First-principles data

With PBEsol on HSE06 geometries, we obtain for a substitutional Au dopant (AuSi) in diamond cubic Si (charge 0, spin 1/2, about C1 symmetry, nucleus: Si with 4 Si at 2.35 to 2.36 Å, 3.81 Å from the atom with the most spin) (remark: not the lowest state that a search found; the ground state is unsure) a Voronoi spin population of the atom of 0.032 electrons.